Simulation summary

neutral As atom interacting with a neutral In atom in vacuum, zero of energy at infinitely separated atoms, lowest electronic state obtained; scalar-relativistic MP2 (remark: not checked against measurements); E_int at R = 1.3 Å: 44.10 eV; E_int at R = 1.4 Å: 28.09 eV; E_int at R = 1.5 Å: 17.72 eV; E_int at R = 1.6 Å: 10.89 eV; E_int at R = 1.8 Å: 3.405 eV; E_int at R = 2 Å: 0.314 eV
an isolated pair of neutral Mn and Pt atoms, lowest electronic state found, relative to the separate atoms; scalar-relativistic ωB97M-V (remark: not checked against measurements); E_int at R = 0.7 Å: 727.1 eV; E_int at R = 0.8 Å: 413.1 eV; E_int at R = 0.9 Å: 243.1 eV
an isolated pair of neutral Y and Sb atoms, lowest electronic state found, relative to the separate atoms; scalar-relativistic Hartree-Fock (remark: not checked against measurements); E_int at R = 0.7 Å: 1005.6 eV; E_int at R = 0.8 Å: 605.1 eV; E_int at R = 0.9 Å: 378.7 eV; E_int at R = 1 Å: 248.1 eV; E_int at R = 1.1 Å: 168.2 eV; E_int at R = 1.2 Å: 116.3 eV
neutral Rb atom interacting with a neutral W atom in vacuum, zero of energy at infinitely separated atoms, lowest electronic state obtained; scalar-relativistic CCSD(T) (remark: not checked against measurements; lacks spin-orbit coupling, which matters here); E_int at R = 1.8 Å: 8.834 eV; E_int at R = 2 Å: 3.861 eV; E_int at R = 2.2 Å: 1.542 eV
neutral Ge atom interacting with a neutral Mo atom in vacuum, zero of energy at infinitely separated atoms, lowest electronic state obtained; scalar-relativistic r2SCAN (remark: not checked against measurements); E_int at R = 0.7 Å: 620.3 eV; E_int at R = 0.8 Å: 373.0 eV; E_int at R = 0.9 Å: 234.7 eV; E_int at R = 1 Å: 150.7 eV; E_int at R = 1.1 Å: 97.57 eV; E_int at R = 1.2 Å: 63.28 eV
neutral Be atom interacting with a neutral Si atom in vacuum, zero of energy at infinitely separated atoms, lowest electronic state obtained; scalar-relativistic r2SCAN (remark: not checked against measurements); E_int at R = 0.25 Å: 930.6 eV; E_int at R = 0.3 Å: 658.5 eV; E_int at R = 0.35 Å: 474.5 eV; E_int at R = 0.4 Å: 346.1 eV; E_int at R = 0.45 Å: 255.3 eV; E_int at R = 0.5 Å: 190.9 eV
neutral F atom interacting with a neutral Mg atom in vacuum, zero of energy at infinitely separated atoms, lowest electronic state obtained; scalar-relativistic MP2 (remark: not checked against measurements); E_int at R = 0.9 Å: 46.52 eV; E_int at R = 1 Å: 26.03 eV; E_int at R = 1.1 Å: 12.90 eV; E_int at R = 1.2 Å: 4.964 eV; E_int at R = 1.3 Å: 0.270 eV; E_int at R = 1.4 Å: -2.432 eV
neutral Sr atom interacting with a neutral Pd atom in vacuum, zero of energy at infinitely separated atoms, lowest electronic state obtained; scalar-relativistic MP2 (remark: not checked against measurements); E_int at R = 1.8 Å: 1.879 eV; E_int at R = 2 Å: -0.875 eV; E_int at R = 2.2 Å: -1.810 eV
neutral Cl atom interacting with a neutral Mo atom in vacuum, zero of energy at infinitely separated atoms, lowest electronic state obtained; scalar-relativistic ωB97M-V (remark: not checked against measurements); E_int at R = 0.25 Å: 7759.8 eV; E_int at R = 0.3 Å: 5108.3 eV; E_int at R = 0.35 Å: 3562.2 eV; E_int at R = 0.4 Å: 2510.8 eV; E_int at R = 0.45 Å: 1786.5 eV; E_int at R = 0.5 Å: 1308.6 eV
neutral Ni atom interacting with a neutral Tl atom in vacuum, zero of energy at infinitely separated atoms, lowest electronic state obtained; scalar-relativistic Hartree-Fock (remark: not checked against measurements); E_int at R = 0.8 Å: 482.9 eV; E_int at R = 0.9 Å: 298.8 eV
an isolated pair of neutral Na and Rb atoms, lowest electronic state found, relative to the separate atoms; scalar-relativistic PBE0 (remark: not checked against measurements); E_int at R = 3 Å: -0.332 eV
neutral Sr atom interacting with a neutral Te atom in vacuum, zero of energy at infinitely separated atoms, lowest electronic state obtained; scalar-relativistic MP2 (remark: not checked against measurements); E_int at R = 1.5 Å: 39.84 eV; E_int at R = 1.6 Å: 27.82 eV; E_int at R = 1.8 Å: 13.60 eV; E_int at R = 2 Å: 5.153 eV; E_int at R = 2.2 Å: 0.768 eV; E_int at R = 2.4 Å: -1.423 eV
neutral La atom interacting with a neutral Os atom in vacuum, zero of energy at infinitely separated atoms, lowest electronic state obtained; scalar-relativistic ωB97M-V (remark: not checked against measurements; lacks spin-orbit coupling, which matters here); E_int at R = 1.8 Å: -0.572 eV; E_int at R = 2 Å: -3.778 eV
neutral As atom interacting with a neutral Pd atom in vacuum, zero of energy at infinitely separated atoms, lowest electronic state obtained; scalar-relativistic ωB97M-V (remark: not checked against measurements); E_int at R = 0.7 Å: 706.1 eV; E_int at R = 0.8 Å: 435.0 eV; E_int at R = 0.9 Å: 273.4 eV; E_int at R = 1 Å: 170.9 eV; E_int at R = 1.1 Å: 104.9 eV; E_int at R = 1.2 Å: 64.30 eV
neutral Ru atom interacting with a neutral Pt atom in vacuum, zero of energy at infinitely separated atoms, lowest electronic state obtained; scalar-relativistic MP2 (remark: not checked against measurements); E_int at R = 0.4 Å: 7773.6 eV; E_int at R = 1 Å: 249.6 eV
neutral Ti atom interacting with a neutral Ru atom in vacuum, zero of energy at infinitely separated atoms, lowest electronic state obtained; scalar-relativistic PBE0 (remark: not checked against measurements); E_int at R = 0.25 Å: 9972.1 eV; E_int at R = 0.3 Å: 6632.3 eV; E_int at R = 0.35 Å: 4435.4 eV; E_int at R = 0.4 Å: 3088.7 eV; E_int at R = 0.45 Å: 2220.8 eV; E_int at R = 0.5 Å: 1632.8 eV